Within r²SCAN, the (110) surface of K3Sb2 [C2/c] (19.3 Å film) is found to have a WF of 1.91 eV.
Within HSE, TaCrB₄(11-20) [P6/mmm, No. 191] (4.6 Å slab) (remark: doubtful) is found to have a WF of 5.23 eV.